Task: estimate the r²SCAN result for a carbon-on-zinc substitution (CZn) in cubic S$_3$SeZn$_4$ (#215) (an ordered alloy).
Answer: shortest C–S bond length, q = -2 1.64 Å and C off-site displacement, q = -2 2.73 Å